- AlGa₂PdY (I-4m2, #119): DFT-r2SCAN formation energy -0.76 eV/atom
- C₂H₁₄F₂Fe₂N₂O₁₀S₂ (P-1, #2): r2SCAN+U+rVV10 formation energy -1.11 eV/atom
- C₂₀H₃₆N₄O₄P₂S₄ (P-1, #2): r2SCAN+rVV10 formation energy -0.28 eV/atom
- Mn₄O₇F (Pc, #7): r2SCAN+U formation energy -1.92 eV/atom
- Cu₂CaO₄ (I4₁/amd, #141): DFT-r2SCAN formation energy -1.36 eV/atom
- RbBeScSe3 (Cmcm): r2SCAN+rVV10 formation energy -1.57 eV/atom
- Sr2AgGa (Amm2): DFT-r2SCAN formation energy -0.34 eV/atom
- Ir₃HfY₂ (P4/mmm, #123): DFT-r2SCAN formation energy -0.93 eV/atom
- IrNb₂Ti (Ama2, #40): DFT-r2SCAN formation energy -0.56 eV/atom
- La₃SbO₄Cl₄ (Pmm2, #25): DFT-r2SCAN formation energy -2.97 eV/atom
- WGd₂NaO₆ (C2/m, #12): r2SCAN+U formation energy -2.94 eV/atom
- MnLi₂SiS₄ (I-4, #82): DFT-r2SCAN formation energy -1.20 eV/atom
- AuPt₄ (Immm, #71): DFT-r2SCAN formation energy 0.04 eV/atom
- TcNb₂Ba₄O₁₂ (R3m, #160): DFT-r2SCAN formation energy -2.90 eV/atom
- Ni₂Mg₃Y₂ (Cmmm, #65): DFT-r2SCAN formation energy -0.25 eV/atom
- UFrSe₂ (P6₃/mmc, #194): r2SCAN+rVV10 formation energy -1.58 eV/atom